Simulation summary

[PBEsol] Mo13Nb3 in Amm2, No. 38, neutral C interstitial defect, Mo-rich limit, 32-atom supercell: E_f = 1.14 eV
[HSE06] AsIn7PSb5 in P1, No. 1, neutral Sb vacancy defect (site 3 of 5), relative to the pure elements, supercell of 28 atoms (remark: doubtful: it includes the strain energy of another functional's geometry): E_f = 2.66 eV
[BEEF-vdW] ordered Ba0.5Sr0.5Zn in P4/mmm, No. 123, neutral H interstitial defect, relative to the pure elements, supercell of 32 atoms (remark: doubtful: it includes the strain energy of another functional's geometry): E_f = -0.13 eV
[r2SCAN+rVV10] MgPb3SnS5 in Cm, neutral Pb interstitial, 30-atom cell, from the pure elements: E_f = 2.49 eV
[HSE06] Ga3AlAs4 in P3m1, neutral Al-on-Ga antisite (site 3 of 6), 48-atom cell, from the pure elements (remark: doubtful: it includes the strain energy of another functional's geometry): E_f = -0.33 eV
[r2SCAN+D3(BJ)-ATM] Ta2V3W in R-3m, No. 166, neutral antisite Ta on the W sublattice, relative to the pure elements, supercell of 24 atoms: E_f = 0.70 eV
[MACE-MPA-0 (machine-learned potential)] HfZr2Pd4As4 in P1, neutral Pd vacancy (site 1 of 4), 33-atom cell, from the pure elements: E_f = 1.05 eV
[HSE06] LaNaS4Sr2 in P2/m, No. 10, neutral S vacancy defect (next to 1 La, 2 Na and 3 Sr), relative to the pure elements, supercell of 32 atoms (remark: doubtful: it includes the strain energy of another functional's geometry): E_f = 4.66 eV
[r2SCAN] BaCuCrTe3 in P21/m, neutral Te interstitial, 24-atom cell, from the pure elements: E_f = 0.83 eV
[SevenNet-0+D3(BJ) (machine-learned potential)] Al2As6BGa3 in P3m1, No. 156, neutral antisite Al on the Ga sublattice (site 3 of 3), relative to the pure elements, supercell of 48 atoms: E_f = -0.30 eV
[HSE06] Ag5Al in P4/mmm, No. 123, neutral native Al interstitial, Ag-rich limit, 24-atom supercell (remark: doubtful: it includes the strain energy of another functional's geometry): E_f = 2.70 eV
[HSE06] Ir2PdZr in P4/mmm, No. 123, neutral antisite Pd on the Zr sublattice, relative to the pure elements, supercell of 32 atoms (remark: doubtful: it includes the strain energy of another functional's geometry): E_f = 4.98 eV
[PBEsol] LaHfP2 in R-3m, neutral P vacancy, 28-atom cell, from the pure elements: E_f = 3.36 eV
[LDA] SnGe7Se7Te in Pmm2, neutral Se vacancy (site 3 of 5), 32-atom cell, from the pure elements (remark: doubtful: it includes the strain energy of another functional's geometry): E_f = 2.36 eV
[SG4] Mg6ZnAl in P-6m2, neutral Al vacancy, 48-atom cell, from the pure elements: E_f = 0.67 eV
[PBEsol] NbO4Zr in C2/m, No. 12, neutral antisite Zr on the Nb sublattice, relative to the pure elements, supercell of 36 atoms: E_f = -2.41 eV
[MACE-MPA-0 (machine-learned potential)] HfS2Se2V in Cm, No. 8, neutral Se vacancy defect (next to 1 Hf and 2 V), relative to the pure elements, supercell of 36 atoms (remark: doubtful: it includes the strain energy of another functional's geometry): E_f = 0.81 eV
[MACE-MPA-0 (machine-learned potential)] As2RhZr6 in P31m, No. 157, neutral antisite As on the Zr sublattice (14-fold site), relative to the pure elements, supercell of 27 atoms: E_f = 0.28 eV
[PBEsol] MoV in Fd-3m, No. 227, neutral vanadium vacancy defect, V-rich limit, 32-atom supercell: E_f = 3.60 eV
[rVV10] MoSSe3W in P21/m, No. 11, neutral antisite W on the Mo sublattice, relative to the pure elements, supercell of 24 atoms: E_f = 0.35 eV
[r2SCAN+SOC] B2CuRh5Sc2 in P4/mbm, No. 127, neutral antisite Sc on the Rh sublattice (4-fold site), relative to the pure elements, supercell of 40 atoms: E_f = 1.75 eV
[PET-OMat-S (machine-learned potential)] Ag4GaSn in C2/m, No. 12, neutral native Sn interstitial, relative to the pure elements, supercell of 24 atoms: E_f = 1.01 eV
[r2SCAN] Ba2MgO6Se in Fm-3m, No. 225, neutral H interstitial defect, relative to the pure elements, supercell of 40 atoms: E_f = 0.38 eV
[MACE-MPA-0 (machine-learned potential)] GaO3Y in C2/c, No. 15, neutral antisite Ga on the Y sublattice (site 1 of 2), relative to the pure elements, supercell of 40 atoms: E_f = 4.85 eV
[rev-vdW-DF2] CdO2Sn in Pm, No. 6, neutral O vacancy defect (site 2 of 6), relative to the pure elements, supercell of 24 atoms: E_f = 3.21 eV
[PBEsol] B3CsH8 in Cmcm, No. 63, neutral B vacancy defect (3-fold site), relative to the pure elements, supercell of 72 atoms (remark: doubtful: a label or description may not fit the structure that was computed): E_f = 2.60 eV
[r2SCAN+SOC] Ca5InSi2 in Fmmm, neutral Ca-on-In antisite, 32-atom cell, from the pure elements (remark: doubtful: it includes the strain energy of another functional's geometry): E_f = 2.53 eV
[SevenNet-0 (machine-learned potential)] CInTiV in P63mc, No. 186, neutral native Ti interstitial, relative to the pure elements, supercell of 32 atoms: E_f = 3.24 eV
[r2SCAN+SOC] Ga3GeLa3 in Imm2, No. 44, neutral antisite Ga on the Ge sublattice, relative to the pure elements, supercell of 35 atoms (remark: doubtful: it includes the strain energy of another functional's geometry): E_f = 0.32 eV
[r2SCAN] Al5Pd in I4/mcm, No. 140, neutral Al vacancy defect (10-fold site), Al-rich limit, 48-atom supercell: E_f = 0.75 eV
[r2SCAN] Pt4ScSr2Zn3 in P-4m2, No. 115, neutral Sc vacancy defect, relative to the pure elements, supercell of 40 atoms: E_f = 2.53 eV
[PBEsol] Pb5Sn2Se7 in Immm, neutral Se vacancy (site 4 of 4), 28-atom cell, from the pure elements: E_f = 2.18 eV